{"formula": "Sc-substituted m-phase ZrO2 (P21/c) with a Sc cation fraction of 6.25% and a compensating O-vacancy fraction of 1.56%", "case": "clamped to the polar phase's (001) plane at +1% biaxial strain, in its own lowest orientation, one quasi-random Zr30Sc2O63 cell", "xc": "PBEsol", "remark": "not checked against measurements", "shortest edge of the pseudocubic cell [Å]": 5.100, "middle edge of the pseudocubic cell [Å]": 5.249, "longest edge of the pseudocubic cell [Å]": 5.299}
{"formula": "Ne–Pb pair (neutral atoms, isolated)", "case": "lowest electronic state found, relative to the separate atoms", "xc": "scalar-relativistic Hartree-Fock", "remark": "not checked against measurements; lacks spin-orbit coupling, which matters here", "interaction energy (2.6 Å apart) [eV]": 0.219, "interaction energy (2.8 Å apart) [eV]": 0.108}
{"formula": "hydroxylated α-Al2O3(0001) surface with 15.3 bridging OH groups per nm²", "case": "band of the O-H stretch of weakly hydrogen-bonded OH bonded to two Al and Hf (2 modes per cell) at the reacting site after the step O-H* + O-HfCl3* → (O)2HfCl2* + HCl (earlier: HfCl4 binds at O-H and loses Cl as HCl), 1.4 nm² cell", "xc": "r2SCAN+rVV10", "remark": "such values missed their lab check in r2SCAN+rVV10; the product may have lower forms", "harmonic wavenumber (intensity-weighted mean) [cm-1]": 3675, "harmonic wavenumber with D in place of H [cm-1]": 2675}
{"formula": "Pca2_1 ZrO2 (111) slab in vacuum (5 cation layers)", "case": "polar axis c, with 1 NH3 taken up on each face per 46 Å² cell", "xc": "one-shot HSE06 on r2SCAN+rVV10 orbitals and geometries", "remark": "not checked against measurements; sensitive to the arrangement of H; the k-mesh can miss a band edge", "ionisation energy (polarization's positive face) [eV]": 5.15, "ionisation energy (polarization's negative face) [eV]": 6.57, "electron affinity (polarization's positive face) [eV]": 0.99, "electron affinity (polarization's negative face) [eV]": 2.40, "calculated band gap (counting any surface states) [eV]": 4.16}
{"formula": "thermal ALD of Rh on Rh(111) from Rh(CH2CHCHCH2)Cp, then N2O", "case": "doses: 10 Pa for 2 s then 100 Pa for 10 s, with 5 s purges", "xc": "a mean-field microkinetic model on rev-vdW-DF2 (worse than guessing on published processes)", "remark": "this model missed its lab check; the precursor already loosens a ligand as it lands; the model has no sink for the precursor's carbon, so any that stays limits growth; the precursor may go on decomposing, so the real window may end far lower; the film may be impure", "lowest temperature of the ALD window (scanned from 50 to 400 °C) [°C]": 275}
{"formula": "Al adatom on a CsCl-type NiAl(211) surface terminated by both Al and Ni atoms", "case": "ideal cut", "xc": "r2SCAN + transition-state theory with r2SCAN vibrations", "remark": "this method missed its lab check on pure metals' adatoms", "log10 of the defect's own diffusion coefficient in cm²/s at 300 °C (across [01-1])": -10.2, "log10 of the surface mass-transport diffusivity δD in cm³/s at 100 °C (across [01-1], stoichiometric crystal)": -25.4, "log10 of the surface mass-transport diffusivity δD in cm³/s at 300 °C (across [01-1], stoichiometric crystal)": -19.9, "log10 of the surface mass-transport diffusivity δD in cm³/s at 400 °C (across [01-1], stoichiometric crystal)": -18.4}
{"formula": "interfacial O in the Ir(111)/N-TiN(111) coincidence interface (N-terminated TiN)", "case": "one solute atom per 1.02 nm², matched at 16:13 surface cells, rotated by 13.9°, TiN strained by 0.8% and 0.8%", "xc": "RPBE", "remark": "not checked against measurements; an idealized interface, with no sites tried inside the TiN", "segregation energy from a substitutional site in bulk Ir (negative if bound) (most stable site) [eV]": -2.13}
{"formula": "Co–Nb pair (neutral atoms, isolated)", "case": "lowest electronic state found, relative to the separate atoms", "xc": "scalar-relativistic MP2", "remark": "not checked against measurements", "interaction energy (0.7 Å apart) [eV]": 530.1, "interaction energy (0.8 Å apart) [eV]": 291.3, "interaction energy (0.9 Å apart) [eV]": 165.4, "interaction energy (1 Å apart) [eV]": 95.13, "interaction energy (1.1 Å apart) [eV]": 53.63}
{"formula": "(10-14) CoCl2", "case": "reaction Co* + 2 Cl* + THF(g) → Co vacancy + CoCl2(THF)(g) at a top Co atom (originally bonded to 5 Cl), 1.49 nm² cell", "xc": "r2SCAN+rVV10", "remark": "not checked against measurements", "overall reaction energy per atom removed [eV]": 1.80}
{"formula": "amorphous WO3 with 4.1 OH/nm² (model of the native oxide on W)", "case": "reaction Hf(MeCp)2Me2 → Hf(MeCp)2Me* + Me* (Hf(MeCp)2Me2 = dimethylbis(methylcyclopentadienyl)hafnium), 1.46 nm² cell", "xc": "HSE06-D3(BJ)//r2SCAN+rVV10", "remark": "r2SCAN+rVV10 missed its lab check on barriers; one patch of a glass that a learned potential made", "activation barrier (from the adsorbed state) [eV]": 0.79, "transition-state energy (relative to the separated reactants) [eV]": -0.16}
{"formula": "trimolybdenum silicide", "sg": "Pm-3n, No. 223", "case": "Mo_Si-V_Si pair", "xc": "RPBE", "remark": "the same calculation in r2SCAN missed its lab check on diffusion in compounds", "migration barrier [eV]": 3.57, "activation energy of diffusion, formation plus migration (stoichiometric crystal at 300 °C) [eV]": 8.10, "migration barrier counted from the lowest metastable state on its path [eV]": 3.06}
{"formula": "α-cristobalite SiO2(101) with a single-silanol density of 4.9 nm⁻²", "case": "band of the antisymmetric Hf-Cl stretch of Cl bonded to Hf (the lower in wavenumber of 2 such; one mode per cell) at the reacting site after the step Hf-O-H* + HfCl4 → Hf-O-HfCl3* + HCl (earlier: HfCl4 binds at O-H and loses Cl as HCl, then H2O replaces the grafted group's Cl with OH, releasing HCl (three times)), 1.6 nm² cell", "xc": "r2SCAN+rVV10", "remark": "the product may have lower forms", "mean length of the stretching bonds [Å]": 2.402, "Cartesian force constant between the bond's two atoms (along the bond) [eV/Å²]": 9.9}